H-terminated Ge(100)-(2×1), one H per dimer atom, with 2.3 HCl per nm² adsorbed, reaction HCl(g) → HCl(surface, split or whole), A = 1.28 nm² per surface cell / HSE06//r²SCAN+rVV10 (remark: r2SCAN+rVV10 missed its lab check on metals; a rebuilt layer, which a real surface needn't reach) / integral reaction energy at this coverage, averaged from zero coverage -0.36 eV / mean ΔE_rxn from 1.6 nm⁻² up to this coverage -0.21 eV
3/4-ML F-covered GaN(0001) (ML = one F per top Ga) after uptake of 3.8 HF per nm², reaction HF(g) → HF(surface, split or whole), A = 1.05 nm² per surface cell / r²SCAN+rVV10 (remark: not checked against measurements; a rebuilt layer, which a real surface needn't reach; the polar slab has an unscreened field) / integral reaction energy at this coverage, averaged from zero coverage -1.69 eV / mean ΔE_rxn from 1.9 nm⁻² up to this coverage -1.66 eV
F adsorbed on clean GaAs(110), coverage 11.8 nm⁻², reaction F(g) → F(surface), A = 1.35 nm² per surface cell / r²SCAN+rVV10 (remark: this method missed its lab check on metals; a rebuilt layer, which a real surface needn't reach) / integral reaction energy at this coverage, averaged from zero coverage -4.39 eV
Cl adsorbed on clean Rh(111), coverage 4.0 nm⁻², reaction 1/2 Cl2(g) → Cl(surface), A = 0.75 nm² per surface cell / RPBE//r²SCAN+rVV10 (remark: r2SCAN+rVV10 missed its lab check; r2SCAN+rVV10's magnetism here may be an artefact) / integral reaction energy at this coverage, averaged from zero coverage -1.62 eV / mean ΔE_rxn from 1.3 nm⁻² up to this coverage -1.60 eV
4H-SiC(000-1) with one H on each top C atom, after adsorbing 12.2 O per nm², reaction O(g) → O(surface), A = 0.98 nm² per surface cell / HSE06//r²SCAN+rVV10 (remark: r2SCAN+rVV10 missed its lab check on metals; a rebuilt layer, which a real surface needn't reach; on the hexagonally stacked one of this polytype's two terraces) / integral reaction energy at this coverage, averaged from zero coverage -5.74 eV
low-quartz SiO2(0001), initially bare with surface Si-O-Si linkages, after 3.5 O per square nanometer are each substituted with 2 Cl, reaction O(surface) + 2 HCl(g) → 2 Cl(surface) + H2O(g), A = 1.44 nm² per surface cell / HSE06//r²SCAN+rVV10 (remark: not checked against measurements; a rebuilt layer, which a real surface needn't reach) / integral reaction energy at this coverage, averaged from zero coverage -0.29 eV / mean ΔE_rxn from 2.8 nm⁻² up to this coverage -0.61 eV
I adsorbed on clean Ru(0001), coverage 7.9 nm⁻², reaction I(g) → I(surface), A = 0.76 nm² per surface cell / RPBE//r²SCAN+rVV10 (remark: r2SCAN+rVV10 missed its lab check) / integral reaction energy at this coverage, averaged from zero coverage -1.94 eV
initially clean m-ZrO2(001) with 11.2 HCl/nm² adsorbed (rearranged structure), reaction HCl(g) → HCl(surface, split or whole), A = 1.07 nm² per surface cell / RPBE//r²SCAN+rVV10 (remark: not checked against measurements; a rebuilt layer, which a real surface needn't reach) / integral reaction energy at this coverage, averaged from zero coverage -0.51 eV / mean ΔE_rxn from 8.4 nm⁻² up to this coverage -0.10 eV